Computed values

We ran dielectric-dependent range-separated hybrid r2SCAN on P substituting for Se in free-standing monolayer 2H-WSe2 (remark: such values missed their lab check) and found that its (0/-1) thermodynamic transition level above the valence band edge is 0.86 eV, its (0/-1) thermodynamic transition level below the conduction band edge is 1.71 eV and its (0/-1) transition level referenced to vacuum is -4.90 eV. We ran B3LYP-D4/C-PCM on the second transition state in the aqueous cleavage of the Si-O bond of Si(OH)3-OH by H2F3⁻ (3 further explicit waters, etchant at 1 mol/L, associative path; at this point: Si-O breaks) and found that its r(Si–O_leaving) is 2.238 Å and its imaginary-mode frequency ν_i (magnitude) is 148 cm^-1. When an inhibitor layer of pyridine (bound by pyridine → pyridine*) on clean Ru(0001) (1.57 nm² cell) is calculated with RPBE//r2SCAN+rVV10 (remark: r2SCAN+rVV10 missed its lab check on layers' densities and losses), the ΔE per molecule added, θ = 0 → 0.6 nm⁻² is -0.68 eV, the ΔE per molecule added, θ = 0.6 → 1.3 nm⁻² is -0.44 eV, the ΔE per molecule added, θ = 1.3 → 1.9 nm⁻² is -0.21 eV, the ΔE per molecule added, θ = 1.9 → 2.5 nm⁻² is 0.25 eV and the ΔE per molecule added, θ = 2.5 → 3.2 nm⁻² is 0.04 eV. When TiO2 in its rutile form ((111) film at +2% biaxial strain, space group C2, the ideal rutile cell's axes a ≤ b) is calculated with PBEsol on r2SCAN+rVV10 geometries (remark: not checked against measurements; functionals give different space groups), the average BEC of Ti along a is 5.91 e, the average Ti Born charge Z* parallel to b is 5.91 e, the avg. Ti Born effective charge (BEC, cc component) is 7.56 e, the average BEC of O along a is -2.95 e, the average O Born charge Z* parallel to b is -2.95 e and the avg. O Born effective charge (BEC, cc component) is -3.78 e. We ran r2SCAN+rVV10 on the etch step (*N)2SiF2 + COF2(g) → (*N)SiF3 + *N(COF) (COF2 breaking the Si-N back bond; once the site has reacted with 1 HF) on a-Si3N4 with coverages of 4.3 nm⁻² for F and 4.3 nm⁻² for NH (at the Si that starts bonded to F at 1.58, F at 1.58, N at 1.72 and N at 1.74 Å, whose 1.72 Å bond breaks, 1.16 nm² cell) (remark: this method missed its lab check on barriers; its edge-sharing tetrahedra may be unusually reactive; one patch of a glass that a learned potential made; one site of one small amorphous model; the surface is metastable, as it has a lower form) and found that its intrinsic activation barrier (referenced to the adsorbed reactants) is 0.90 eV, its ΔE_TS vs. isolated reactants is 0.43 eV, its reverse activation energy is 1.74 eV and its effective activation energy E_a,eff (greatest rise from any state to any later state) is 0.90 eV. We ran DFT-HSE06 on interstitial H in non-crystalline In-Ga oxide of metal ratio In:Ga = 1:5 (180-atom sample no. 2) (remark: a learned potential made the glass; not checked against measurements; the RPA puts such levels lower in energy) and found that its depth of the (+1/-1) level below the conduction band edge with each charge state at its most stable site and only the hydride counted at -1 is -0.42 eV and its energy separation E_C − E_T for the +1/-1 transition between the lowest-energy sites of the two charge states is -0.11 eV. We ran DFT-HSE06 on S_C in cubic C in Fd-3m and found that its distance between S and its nearest neighbor C in the +2 charge state is 1.70 Å, its S off-site displacement, q = +2 is 0.00 Å, its distance between S and its nearest neighbor C in the +1 charge state is 1.70 Å, its S off-site displacement, q = +1 is 0.09 Å, its distance between S and its nearest neighbor C in the 0 charge state is 1.71 Å and its S off-site displacement, q = 0 is 0.22 Å. We ran r2SCAN on r2SCAN+rVV10 geometries on a surface Hf atom (bonded to 6 O, and to O of the adsorbate; 1.6 Å below the adsorbate-free surface's top heavy atom) beside intact adsorbed SiMe3(OEt) on hydroxylated monoclinic HfO2(-111) surface (2.3 terminal OH/nm², 2.3 bridging OH/nm²) (coverage 0.76 per nm²) and found that its Bader effective charge of hafnium in the ground state is 2.68 e and its Bader charge of Hf with the core hole (hole charge included) is 2.82 e. When gaseous SiCl2Br⁺ (singlet, cation of: bromodichlorosilyl radical) is calculated with ωB97X-D3(BJ), the E_ZPE is 0.150 eV. When a Cl atom (bonded to Si, and to Si of the surface) of intact adsorbed SiMe3Cl on bare Si(100), with buckled dimers (p(2×2)) (coverage 0.85 per nm²) is calculated with HSE06 ΔSCF on r2SCAN+rVV10 geometries (remark: its lab check passed, but had no case like this; at best metastable, as a reacted form is lower), the Cl 2p3/2 BE (vs. E_vac of the adsorbate-free surface, one-point calibration to experiment) is 205.47 eV. When tetrakis(dimethylamido)hafnium adsorbed on a full inhibitor layer of acetic acid (bound by AcOH + OH* → C2H3O2* + H2O; 5.7 per nm²), less one molecule per cell, on wurtzite CoO(0001) with 5.7 bridging OH per nm² (a model of cobalt's native oxide) (1.40 nm² cell) is calculated with transition-state theory on HSE06-D3(BJ)//r2SCAN+rVV10 (remark: not checked against measurements; with estimated vibrations), the k_B T² d ln k_des/dT for molecular desorption at 250 °C is 0.72 eV, the lg(k_des/s⁻¹), molecular desorption, T = 150 °C is 10.5 and the lg(k_des/s⁻¹), molecular desorption, T = 250 °C is 12.1. When CO⁺ formation by elimination of neutral GaBr3 from gas-phase GaBr3(CO)⁺ is calculated with ωB97M-V//ωB97X-D3(BJ) (remark: not checked against measurements), the D(0 K) is 4.48 eV. We ran rev-vdW-DF2 on W in place of one N atom 4.8 Å below the N-terminated ε-TaN(10-11) surface (W relaxes off the site) (remark: this method missed its lab check on pure metals; metastable, as a structure with a displaced host atom lies over 1 eV lower) and found that its substitution energy (W taken from solid W, N returned to gaseous NH3 minus 3/2 H2) is 9.87 eV. We ran B2GP-PLYP-D3(BJ)//ωB97X-D3(BJ) on the gas-phase dissociation Si(nPr)(OMe)2 → Si(OMe)2 + nPr (remark: not checked against measurements) and found that its D_0 is 1.54 eV. We ran DFT (LDA) on Gd-doped wurtzite AlN with Gd on 4.17% of cation sites (stress-free, one quasi-random Al46Gd2N48 cell, uniform polarization reversal through the layered hexagonal structure) and found that its spontaneous polarisation along c, taken as half the switched charge is 132.6 μC/cm². When an O atom (neighbours Zn at 1.97 Å (which has 5 O), Zn at 2.00 Å (4 O), In at 2.13 Å (5 O), In at 2.16 Å (6 O); 2.56 Å from the defect) at interstitial H (charge -1; as H on metal; nearest metals In at 2.0 Å, In at 2.1 Å, Zn at 2.4 Å, Zn at 2.6 Å and Zn at 2.7 Å) in amorphous In-Zn-O with In:Zn = 1:3 is calculated with DFT-r2SCAN (remark: not checked against measurements; a learned potential made the glass; usually not the lowest form at this charge; without the cell's charged background, about 0.2 eV higher per unit of positive charge; with the core hole its sign may differ), the O 1s BE shift (initial state only) vs. mean O BE of the defect-free film is 0.00 eV and the initial-state O 1s core-level shift (CLS) from the same atom's binding energy in the pristine structure is -0.37 eV. When the reaction [C2H2N3]* + HfCp(NMe2)3 → NMe2* + [C2H2N3]Hf(C5H5)(NMe2)2 (HfCp(NMe2)3 = (cyclopentadienyl)tris(dimethylamido)hafnium) at a full inhibitor layer of 1,2,4-triazole (bound by triazole + OH* → C2H2N3* + H2O; 3.4 per nm²), less one molecule per cell, on amorphous SiO2 with 4.1 OH per nm² (1.45 nm² cell, gas at 10 Pa) is calculated with transition-state theory on r2SCAN+rVV10 (remark: not checked against measurements; a higher saddle may lie on the way; an unconfirmed saddle; one patch of a glass that a learned potential made; the by-product is still bonded; the slab has a lower form; with estimated vibrations), the log10 of net reaction events per site per second at 150 °C, disregarding competing reactions is -1.6, the log10 of net reaction events per site per second at 250 °C, disregarding competing reactions is -2.0 and the log10 of net reaction events per site per second at 350 °C, disregarding competing reactions is -2.3. We ran r2SCAN on HSE06 geometries on the N_O–H_i pair in α-Al2O3 in R-3c (charge +1, spin 1/2, about C1 symmetry) and found that its total spin population on the Al atoms is 0.02 electrons, its total spin population on the H atoms is 0.03 electrons, its total spin population on the N atoms is 0.61 electrons and its total spin population on the O atoms is 0.34 electrons. We ran optB88-vdW//rev-vdW-DF2 on the decomposition of chemisorbed or physisorbed Ti(NH3)Br4 to surface-bound Ti(NH2)Br4 and H on N/Ti-terminated TiN(100) (remark: the same calculation in rev-vdW-DF2 missed its lab check; a much lower path may exist) and found that its barrier height from the adsorbed reactant to the transition state is 1.70 eV. When a TiO2/GeO2 superlattice (anatase structure, (001) orientation) (2 and 2 cation planes in turn, stress-free) is calculated with r2SCAN+rVV10 (remark: not checked against measurements), the energy relative to 0.5 anatase TiO2 + 0.5 rutile GeO2 is 183.1 meV per formula unit. We ran DFT-HSE06 on a vacancy of N next to interstitial H in Si2N2O in Cmc21 (charge -1, spin 1/2, about C1 symmetry, nucleus: N with 3 Si at 1.71 to 1.78 Å, 3.21 Å from the atom with the most spin) (remark: this charge is never the stable one) and found that its local p-channel spin population (PAW-sphere projection) is 0.025 electrons. When an O atom (neighbours Ga at 1.82 Å (which has 3 O), Zn at 1.92 Å (4 O), Ga at 1.95 Å (5 O); 2.71 Å from the defect) at interstitial H (charge -1; as H on metal; nearest metals Ga at 1.6 Å, Zn at 1.8 Å, Ga at 3.0 Å, Zn at 3.2 Å and Ga at 3.3 Å) in low-density amorphous InGaZnO4 (5.24 g/cm³) is calculated with LAK on r2SCAN geometries (remark: such values missed their lab check; a learned potential made the glass; usually not the lowest form at this charge), the nuclear quadrupole coupling constant C_Q of ¹⁷O is 5.11 MHz and the quadrupolar asymmetry parameter η_Q is 0.51. When the V_O–V_Zr pair in monoclinic ZrO2 in P2_1/c (charge -1, spin 1/2, on the O site with 3 Zr at a mean 2.09 Å, about C1 symmetry) is calculated with DFT-HSE06 (remark: this charge is never the stable one), the total spin population on the O atoms is 1.03 electrons and the total spin population on the Zr atoms is -0.03 electrons. When a Si dangling bond (backed by three O) with added Br near the interface of SiO2 on Si(001) (3.1 Å into the amorphous SiO2 from interface 1) is calculated with DFT-r2SCAN (remark: one site in one model; the site was built around H, so may be tight; a lower structure may be missing; not checked against measurements), the E_b(Br) at constant q = 0 (vs. free Br atom, E_b > 0 means bound) is 4.39 eV, the BE relative to gas-phase atomic Br (E_F − E_V = 0 in Si, positive = favorable binding) is 4.39 eV, the Br detachment energy to a free atom (electron chemical potential at Si midgap, positive if bound) is 4.39 eV and the binding energy referenced to a single Br atom in vacuum (n-type limit with E_F at the Si CBM, positive for exothermic binding) is 4.39 eV. When L12 Al3Li(111) under a thin melt-quenched Al2O3 layer (layer of 50 atoms per nm², mean of 2 samples, 111 Å² surface cell) is calculated with DFT-r2SCAN (remark: a learned potential made the layer), the average adsorbate–substrate Al–Al bond length is 2.64 Å, the average interfacial Al-O bond length (added atoms to substrate) is 1.86 Å, the average interfacial Li-Al bond length (added atoms to substrate) is 2.88 Å and the average interfacial Li-O bond length (added atoms to substrate) is 1.94 Å. When the step *Ir(acac)3 → *Ir(CH3C(O)CC(CH3)O)(acac)2 + *H on the (211) facet of iridium (acac: acetylacetonate) is calculated with RPBE//rev-vdW-DF2 (remark: this method puts whole depositions too far uphill), the ΔE of reaction with adsorbates at infinite separation is -0.40 eV. We ran RPBE//rev-vdW-DF2 on Si2H6(ads) → 2 SiH3(ads) on Mo(110) with 7.1 preadsorbed F atoms per nm² (1.12 nm² cell) (remark: the layer rearranges into a higher form than its reference, and a lower one may exist; an adsorbed state may be short-lived; further bonds break past the saddle) and found that its reverse E_a relative to isolated adsorbed products is 0.83 eV. When CO adsorbate on a clean wurtzite ZnO(10-10) slab (coverage 0.75 per nm², intact) is calculated with r2SCAN+rVV10, the shortest interfacial C-Zn bond, adsorbate C to substrate Zn is 2.10 Å and the largest C-O bond length change upon adsorption is -0.002 Å. When interstitial Ta in AlSb in F-43m (with the pure elements as reservoirs) is calculated with rev-vdW-DF2 with HSE06 band edges (remark: a lower state may be missing; not checked against measurements), the formation energy with the Fermi level at midgap is 3.51 eV and the defect charge state q (E_F at midgap) is 1 e. When Au_i in zinc-blende SiC (charge +1, no free-carrier scattering, 1e20 defects/cm³) is calculated with PBEsol (partly with r2SCAN force constants) + T-matrix and Boltzmann transport (remark: the same calculation in r2SCAN missed its lab check on dopants that give free carriers; the defect's scattering is probably a little low; from a small supercell, whose images affect the defect strongly), the mean phonon relaxation rate due to defect scattering at 2 THz is 240 ns⁻¹, the mean phonon relaxation rate due to defect scattering at 3 THz is 450 ns⁻¹, the mean phonon relaxation rate due to defect scattering at 4 THz is 67 ns⁻¹, the mean phonon relaxation rate due to defect scattering at 6 THz is 61 ns⁻¹, the mean phonon relaxation rate due to defect scattering at 8 THz is 170 ns⁻¹ and the mean phonon relaxation rate due to defect scattering at 12 THz is 220 ns⁻¹. When the gas-phase ion-pair formation e⁻ + MoMeF → MoF⁺ + CH3⁻ + e⁻ is calculated with B2GP-PLYP-D3(BJ)//ωB97X-D3(BJ) (remark: not checked against measurements), the thermochemical threshold at 0 K is 10.39 eV. When the aqueous ligand substitution [NbOF(OH)3(H2O)]⁻ + HF → [NbOF2(OH)2(H2O)]⁻ + H2O is calculated with ωB97M-V/SMD//B3LYP-D4 with no outer waters (remark: not checked against measurements, and ωB97M-V/SMD's mean absolute error on binding constants is 8.1 log units), the decimal logarithm of the equilibrium constant K at 25 °C is 10.1 and the standard Gibbs free energy of reaction at 25 °C is -57.7 kJ/mol.